Simulation summary

- CH3C(CH)CHC(CH)CH3* + O* -> CH3C(C)CHC(CH)CH3* + OH* on Ru (10-15): harmonic transition-state theory on rev-vdW-DF2 (remark: this method missed its lab check on barriers) log10 of the forward rate constant in s⁻¹ at 200 °C, per site at unit coverages 4.1, log10 of the forward rate constant in s⁻¹ at 300 °C, per site at unit coverages 5.7, log10 of the forward rate constant in s⁻¹ at 400 °C, per site at unit coverages 6.8, log₁₀(k_−1/s⁻¹), reverse step, per site with θ = 1 for each reacting adsorbate, T = 300 °C 1.1
- the reaction CCHCHCCCHO* + O* → CCHCHCCCO* + OH* on Rh(211): harmonic transition-state theory on RPBE//rev-vdW-DF2 log10 of the forward rate constant in s⁻¹ at 200 °C, per site at unit coverages -1.0, log10 of the forward rate constant in s⁻¹ at 300 °C, per site at unit coverages 1.5, log10 of the forward rate constant in s⁻¹ at 400 °C, per site at unit coverages 3.2, log₁₀(k_−1/s⁻¹), reverse step, per site with θ = 1 for each reacting adsorbate, T = 300 °C 1.2
- formation of adsorbed atomic Al and adsorbed N(CH3)2 from Al(N(CH3)2)* on Mo(111): harmonic transition-state theory on optB88-vdW//rev-vdW-DF2 (remark: the same calculation in rev-vdW-DF2 missed its lab check on barriers) log10(kf/s⁻¹) at 200 °C 9.3, log10(kf/s⁻¹) at 300 °C 10.0, log10(kf/s⁻¹) at 400 °C 10.5, log₁₀(k_−1/s⁻¹), reverse step, per site with θ = 1 for each reacting adsorbate, T = 300 °C 9.2
- COOH(a) → COH(a) + O(a) on the Ir(211) facet: harmonic transition-state theory on rev-vdW-DF2 (remark: this method missed its lab check on barriers) log10(kf/s⁻¹) at 200 °C -2.6, log10(kf/s⁻¹) at 300 °C 0.1, log10(kf/s⁻¹) at 400 °C 1.9, log₁₀(k_−1/s⁻¹), reverse step, per site with θ = 1 for each reacting adsorbate, T = 300 °C -1.6